Q: What does GGA-PBEsol give for Ti5Ni3 (space group Im-3m) (remark: without LO-TO splitting)?
A: The highest optical phonon frequency at Γ is 271 cm^-1.